Compound	Symmetry	Case	Functional	Result
BaBrHO	P6$_{3}$mc	-	GGA-PBEsol	formation energy -2.10 eV per atom
AsFSe	P2$_{1}$/m	-	HSE06+D3(BJ)	theoretical band gap 2.14 eV
ordered Sc$_{0.25}$Al$_{0.75}$N	P3m1	biaxial ε$_{∥}$ = -1%, (0001) plane	SevenNet-l3i5 (machine-learned potential)	energy relative to the unstrained cell 2.519 meV/atom; mean in-plane stress, positive in tension -3.524 GPa
ordered In$_{0.8}$Ga$_{0.2}$P	I$\bar{4}$	-	GGA-PBEsol	transverse speed of sound in a polycrystal 2.752 km/s; elastic Debye temperature 315.6 K